Within DFT-r2SCAN, a neutral phosphorus vacancy in schreibersite (triiron phosphide) (P-rich regime) is found to have a formation energy without structural relaxation of 2.64 eV and a variation of the total magnetic moment of 2.4 μ_B.